Calculated properties

| crystal | symmetry | case | functional | remark | result |
|---|---|---|---|---|---|
| gaseous GeMe3(CH2tBu)⁺ | - | doublet, cation of: trimethyl(neopentyl)germane | ωB97X-D3(BJ) | - | Hirshfeld charge on Ge 0.52 e; net Hirshfeld charge of each methyl (CH3) ligand 0.02 e; Hirshfeld charge on the neopentyl ligand 0.41 e; integrated spin density on the Ge atom (Hirshfeld partitioning) 0.19; sum of Hirshfeld atomic spin populations within each CH3 ligand 0.04; Hirshfeld spin population on the neopentyl ligand 0.69 |
| alpha-Al2O3 | R-3c | vacancy of Al, charge -1, spin 1, about C1 symmetry, nucleus: O with 4 Al at 1.85 to 2.08 Å, 2.3 Å from the atom with the most spin, mean of 2 alike | hybrid DFT (HSE06) | - | ¹⁷O A<sub>iso</sub> -16.0 MHz; A<sub>dip</sub>(¹⁷O) (A∥ = A<sub>iso</sub> + 2A_dip) -11.1 MHz; ¹⁷O quadrupole coupling constant 3.32 MHz; quadrupolar asymmetry parameter η<sub>Q</sub> 0.64; net unpaired spin inside the atomic Voronoi polyhedron 0.126 electrons; N<sub>s</sub>↑ − N<sub>s</sub>↓ in the atom's PAW sphere 0.005 electrons |
| one Li atom on free-standing monolayer 1H-MoSe2 with a vacancy of one Mo and all its six Se neighbours | - | - | RPBE on r2SCAN+rVV10 geometries | the same calculation in r2SCAN+rVV10 missed its lab check; the top is a crossing of two electronic states; the empty opening is metastable | transition-state energy relative to the isolated atom, for passage through the sheet -3.01 eV; energy difference between the penetration transition state and an adatom on the pristine sheet, positive if the transition state is higher -1.92 eV |
| Al-O bond-breaking reaction in wet etching of Al silicate (cluster model [Al(OH)<sub>3</sub>-OSi(OH)<sub>3</sub>]⁻) by aqueous H<sub>3</sub>PO<sub>4</sub> | - | with 3 extra explicit water molecules and 1 M etchant, route where the new group first attaches to the metal | ωB97M-V/C-PCM//B3LYP-D4 | this method missed its lab check; the metal has fewer neighbors than in many solids, so may react far more easily than its film; the metal may hold too few waters; ωB97M-V's barriers on metals are below measured ones; forms with a further bridge, which can be much lower, were left out | ΔG‡(25 °C, largest rise from reactants or any earlier minimum) 59.0 kJ mol⁻¹; per-bond log10 TST rate (rate in s⁻¹) for 1 M etchant at T = 25 °C 2.5 |
| amorphous SiO<sub>2</sub> with 4.1 OH per 100 Å² of surface | - | reaction O-H* + SiH(NMe2)3 → O-SiH(NMe2)2* + HNMe2 (SiH(NMe2)3 = tris(dimethylamino)silane) at a full inhibitor layer of (dimethylamino)trimethylsilane (bound by SiMe3(NMe2) + H* → SiC3H9* + C2H7N; 2.8 per nm²), surface cell area 1.45 nm², p = 10 Pa | transition-state theory on r2SCAN+rVV10 | not checked against measurements; a higher saddle may lie on the way; an unconfirmed saddle; one patch of a glass that a learned potential made; the slab has a lower form; with estimated vibrations | Arrhenius activation energy for reaction from the adsorbed state (250 °C) 2.20 eV; log10 of the first-order pre-exponential factor for reaction of the adsorbed species in s⁻¹ at 250 °C 10.9; log10 of the first-order rate constant for reaction of the adsorbed species, in s⁻¹, at 250 °C -10.3; decadic logarithm of the reaction probability per incident molecule at 250 °C -23.7 |
| isolated Cu⁰–Mo⁰ atom pair | - | Φ = V/V<sub>C</sub>, with V<sub>C</sub> the bare-nucleus Coulomb repulsion, lowest electronic state found | scalar-relativistic r2SCAN | not checked against measurements | interatomic screening function at 0.7 Å separation 0.0223; interatomic screening function at 0.8 Å separation 0.0146; interatomic screening function at 0.9 Å separation 0.00985; interatomic screening function at 1 Å separation 0.00675; interatomic screening function at 1.1 Å separation 0.00464; interatomic screening function at 1.2 Å separation 0.00318 |
| reaction Cu(CH3)* → Cu* + CH3* on Al-terminated θ-CuAl2(001) | - | - | r2SCAN+rVV10//rev-vdW-DF2 | the same calculation in rev-vdW-DF2 missed its lab check; the saddle has no imaginary mode on a rigid slab | energy barrier for the surface reaction from the adsorbed initial state 0.22 eV |
| the reaction SiCl* + H* → HCl* + Si* on Co(0001) | - | - | harmonic transition-state theory on r2SCAN+rVV10//rev-vdW-DF2 | the same calculation in rev-vdW-DF2 missed its lab check on barriers; the path may rise further; only an estimate, as no saddle converged | log10(k<sub>f</sub>/s⁻¹) at 200 °C, per site at unit coverages -15.8; log10(k<sub>f</sub>/s⁻¹) at 300 °C, per site at unit coverages -10.4; log10(k<sub>f</sub>/s⁻¹) at 400 °C, per site at unit coverages -6.6; log10 of the backward rate constant in site⁻¹ s⁻¹ at 300 °C and unit coverages 4.7 |
| Cl ligand detachment on Al-terminated Al<sub>3</sub>Ta(110) (Al(N(CH<sub>3</sub>)<sub>2</sub>)Cl → Al(N(CH<sub>3</sub>)<sub>2</sub>) + Cl, all species adsorbed) | - | - | rev-vdW-DF2 | - | Al-Cl separation at the saddle point for the dissociating bond 3.46 angstrom; absolute value of the transition-state imaginary frequency, frozen slab 59 1/cm; Bader charge on the adsorbate in the transition state (net) -1.04 e; zero-point energy correction to the forward activation energy -0.02 eV |
| gaseous TeO2 | - | name: tellurium dioxide | binary-encounter-Bethe (BEB) theory on Hartree-Fock orbitals with an ωB97M-V threshold | not checked against measurements | peak total electron-impact ionisation cross-section 6.85 Å²; energy of the electron-impact ionisation cross-section maximum 82 eV |
| β-Si<sub>3</sub>N<sub>4</sub>(0001) slab carrying 6.0 OH and 6.0 NH surface groups per nm² | - | reaction O-H* + Ru(EtCp)2 → O-Ru(EtCp)* + EtCpH (Ru(EtCp)2 = bis(ethylcyclopentadienyl)ruthenium) at a full inhibitor layer of (dimethylamino)trimethylsilane (bound by SiMe3(NMe2) + H* → SiC3H9* + C2H7N; 2.0 per nm²), surface cell area 1.50 nm², p = 10 Pa | transition-state theory on ωB97M-V//r2SCAN+rVV10 | not checked against measurements; an unconfirmed saddle; the slab has a lower form; with estimated vibrations | base-10 logarithm of the per-site net rate in s⁻¹ at 150 °C, assuming no competing reactions -36.1; base-10 logarithm of the per-site net rate in s⁻¹ at 250 °C, assuming no competing reactions -29.5; base-10 logarithm of the per-site net rate in s⁻¹ at 350 °C, assuming no competing reactions -24.9 |
| (Y, Mo) co-doped rutile TiO<sub>2</sub> with 2 Y and 1 Mo on Ti sites in 8 formula units | - | lowest-energy ordering found, stress-free Imm2 structure, ideal rutile setting with a ≤ b, clamped single-domain response at 0 K | DFT (PBEsol) | the same calculation in r2SCAN+rVV10 missed its lab check; the cell is polar, so this may be a frozen ferroelectric's response; undoped rutile TiO2 comes out much too soft | effective dielectric constant along the b axis over a ±1 MV/cm field range 45.3; P<sub>ind</sub> along b (E = 1 MV/cm, stiffer sense) 3.88 μC cm⁻²; stored energy density at 1 MV/cm along the b axis for the stiffer field polarity 1.91 J/cm³; b-axis polarization induced by a 1 MV/cm field of the softer polarity 3.96 μC cm⁻²; stored energy density U under an electric field of 1 MV/cm in the more polarizable sense along b 1.96 J/cm³ |
| the reaction cyclo[CH2CH2CH2CH2CH2CH]* → cyclo[CH2CH2CH2CH2CHCH]* + H* on Si-terminated C49-TiSi2(021) (axes a < c < b) | - | - | optB88-vdW//rev-vdW-DF2 | the same calculation in rev-vdW-DF2 missed its lab check | energy barrier for the surface reaction from the adsorbed initial state 1.39 eV |
| Ni<sub>4</sub>Ti<sub>3</sub> | R-3, rhombohedral | r2SCAN-relaxed structure | DFT (PBEsol) | - | v<sub>F</sub> (Fermi-surface average) 2.17 ×10⁵ m/s |
| monocation [Ba(C<sub>5</sub>H<sub>7</sub>O<sub>2</sub>)(H<sub>2</sub>O)<sub>6</sub>]⁺ in water solution | - | dodecahedral, singlet, ligand bound by 2 carbonyl O; ligand, in any protonation state: acetylacetonate | ωB97M-V/SMD//B3LYP-D4 with 12 explicit outer waters | - | net IAO charge on the outer-sphere waters 0.14 e |
| isolated As⁰–Sr⁰ atom pair | - | Φ = V/V<sub>C</sub>, with V<sub>C</sub> the bare-nucleus Coulomb repulsion, lowest electronic state found | scalar-relativistic r2SCAN | not checked against measurements | interatomic screening function at 1.3 Å separation 0.00344; interatomic screening function at 1.4 Å separation 0.00248; interatomic screening function at 1.5 Å separation 0.00179; interatomic screening function at 1.6 Å separation 0.00128; interatomic screening function at 1.8 Å separation 0.000606; interatomic screening function at 2 Å separation 0.000207 |
| cubic diamond (C) | - | Co in an interstitial position (Co<sub>i</sub>), q = -1, defect density 1×10²⁰ cm⁻³, without phonon-carrier scattering | HSE06 (partly with r2SCAN force constants) + T-matrix and Boltzmann transport | the same calculation in r2SCAN missed its lab check on dopants that give free carriers; from a small supercell, whose images affect the defect strongly | phonon thermal conductivity k<sub>ph</sub> at room temperature for a Casimir length of 20 nm 57.2 W/m-K; phonon thermal conductivity k<sub>ph</sub> at room temperature for a Casimir length of 100 nm 133 W/m-K; phonon thermal conductivity k<sub>ph</sub> at room temperature for a Casimir length of 1000 nm 217 W/m-K |
| formation of Hf(CH<sub>3</sub>O)<sub>3</sub>(HCHO) and H<sub>2</sub> from Hf(CH<sub>3</sub>O)<sub>4</sub> and a free H atom via gas-phase abstraction | - | - | ωB97X-D3(BJ) | - | 298 K reaction entropy at 1 bar 53.4 J/(mol K); reaction zero-point energy change ΔE<sub>ZPE</sub> -12.1 kJ mol⁻¹ |
| amorphous HfO<sub>2</sub> with 6.7 OH per 100 Å² of surface | - | reaction C3H9OSi* + H* → C3H10OSi at a full inhibitor layer of methoxytrimethylsilane (bound by SiMe3(OMe) + H* → SiC3H9* + CH4O; 2.5 per nm²), supercell area of 1.19 nm² | HSE06-D3(BJ)//r2SCAN+rVV10 | r2SCAN+rVV10 missed its lab check on layers' densities and losses; one patch of a glass that a learned potential made | activation energy 0.79 eV; reaction energy with products adsorbed 0.78 eV; E<sub>rxn</sub>, separated final state 2.31 eV; ΔE<sub>des</sub> (gaseous product) 1.53 eV |
| an adlayer of NO on Rh(111) | - | 1.01 nm² cell | RPBE//rev-vdW-DF2 | lies above a mixture of thinner and denser layers in rev-vdW-DF2 | E<sub>ads</sub> per adsorbate at 13.9 nm⁻² (average, negative = bound) -1.21 eV |
| *SiCl<sub>2</sub>OH → *SiClOH + *Cl on t-MoSi<sub>2</sub>(112) (tetragonal phase, Si-terminated) | - | - | r2SCAN+rVV10//rev-vdW-DF2 | not checked against measurements | reaction energy with each species adsorbed separately -0.24 eV |
| Si adatom on the Si termination of C40-NbSi<sub>2</sub>(10-10) | - | surface atoms displaced to the lowest-energy structure found in the as-cut cell | r2SCAN + transition-state theory with r2SCAN vibrations | this method missed its lab check on pure metals' adatoms | base-10 logarithm of the defect diffusion coefficient (cm²/s) parallel to [010] at 300 °C -10.3; log10 of the mass-transfer surface diffusivity δ<sub>s</sub>·D<sub>s</sub> in cm^3/s along [010] at 100 °C, stoichiometric composition -24.8; log10 of the mass-transfer surface diffusivity δ<sub>s</sub>·D<sub>s</sub> in cm^3/s along [010] at 300 °C, stoichiometric composition -19.2; log10 of the mass-transfer surface diffusivity δ<sub>s</sub>·D<sub>s</sub> in cm^3/s along [010] at 400 °C, stoichiometric composition -17.7 |
| trivalent Si center back-bonded to two Si atoms and one O atom near the interface of Si(001)/SiO<sub>2</sub>/HfO<sub>2</sub> | - | 0.6 Å into the Si from interface 1, the upper (001) face of Si against SiO2, total charge 0, reaction: Si-H + HF → Si-F + H2 | r2SCAN+rVV10 + transition-state theory with a kT/h prefactor | one path at one site in one model; not checked against measurements | log10 k<sub>f</sub> (k<sub>f</sub> in s⁻¹, ZPE-corrected) at 125 °C 4.2; log10 k<sub>f</sub> (k<sub>f</sub> in s⁻¹, ZPE-corrected) at 400 °C 8.0; log10 k<sub>r</sub> (s⁻¹, ZPE-corrected, T = 125 °C) -21.8; log10 k<sub>r</sub> (s⁻¹, ZPE-corrected, T = 400 °C) -7.4 |
| gaseous SiMe(OH)2 | - | name: dihydroxo(methyl)silicon | binary-encounter-Bethe (BEB) theory on Hartree-Fock orbitals with an ωB97M-V threshold | not checked against measurements | k<sub>ion</sub> (Maxwellian electrons, k<sub>BT</sub> = 2 eV) 3.9e-16 m³/s; k<sub>ion</sub> (Maxwellian electrons, k<sub>BT</sub> = 3 eV) 2.2e-15 m³/s; k<sub>ion</sub> (Maxwellian electrons, k<sub>BT</sub> = 5 eV) 1.2e-14 m³/s; k<sub>ion</sub> (Maxwellian electrons, k<sub>BT</sub> = 10 eV) 6e-14 m³/s |
| monoclinic P21/c Hf<sub>0.5</sub>Zr<sub>0.5</sub>O<sub>2</sub> with 6.25% of the cation sites substituted by W and 3.12% left vacant for charge compensation | - | cell and ions relaxed to zero stress, single Zr<sub>15</sub>Hf<sub>14</sub>W<sub>2</sub>O<sub>64</sub> SQS cell | DFT (r2SCAN) | not checked against measurements | shortest pseudocubic lattice parameter 5.129 angstrom; intermediate edge length of the pseudocubic cell 5.178 angstrom; longest pseudocubic lattice parameter 5.314 angstrom |
| gas-phase ion-pair formation e⁻ + GaMe2Cl → GaMeCl⁺ + CH3⁻ + e⁻ | - | - | r2SCAN-D4//ωB97X-D3(BJ) | not checked against measurements | thermochemical threshold at 0 K 10.16 eV |
| the reaction MoI4(g) + 2 H2O(g) → Mo(s) + O2(g) + 4 HI(g) | - | - | rev-vdW-DF2 | this method missed its lab check, putting depositions too far uphill | electronic energy change of the reaction, ΔE 5.79 eV; reaction free energy at 200 °C with each gas at 1 bar 4.18 eV; reaction free energy at 300 °C with each gas at 1 bar 3.95 eV; reaction free energy at 400 °C with each gas at 1 bar 3.71 eV |
| bare RuAl(110) following bromine adsorption, 1.0 × 10¹⁴ cm⁻² Br added | - | reaction HBr(g) → Br(surface) + 1/2 H2(g), cell area 1.00 nm² | r2SCAN+rVV10 | this method missed its lab check; r2SCAN+rVV10's magnetism here may be an artefact | mean reaction energy between zero coverage and this coverage -1.83 eV |
| a 6-atom Rh cluster on Ru(0001), with a quarter layer of O in hcp hollows (2×2) | - | - | r2SCAN+rVV10 | the slab's magnetism may be an artefact; this method missed its lab check; reactions weren't searched for, so a lower one may exist | energy difference E(surface bonds broken) − E(lowest intact form) -1.09 eV |
| Me-amd* + SiI<sub>3</sub>* formation from SiI<sub>3</sub>N(C(CH<sub>3</sub>)(NCH<sub>3</sub>))(CH<sub>3</sub>)* on (111)-oriented, Si-terminated NiSi<sub>2</sub> | - | Me-amd: N,N'-dimethylacetamidinate | RPBE//rev-vdW-DF2 | a lower, chelated state may have been missed; only an estimate, as no saddle converged; the reactant is unbound in this method, so this means little | energy barrier for the surface reaction from the adsorbed initial state 0.06 eV |
| gas-phase dissociation RhCp(CO)(NMe3) → Rh(CO)(NMe3) + Cp | - | - | r2SCAN-D4//ωB97X-D3(BJ) | not checked against measurements | 0 K bond dissociation energy 3.01 eV |
| Si dangling bond back-bonded to three O atoms near the interface of SiO<sub>2</sub> on Si<sub>0.75</sub>Ge<sub>0.25</sub>(001) strained to Si | - | 3.6 Å into the amorphous SiO2 from interface 2, total charge 0, reaction: Si• + H2 → Si-H + H | RPBE | one path at one site in one model; the products have a lower arrangement; the same calculation in HSE06 missed its lab check | relative energy of the final state (zero: separated neutral dangling bond and H<sub>2</sub> gas molecule) 0.65 eV |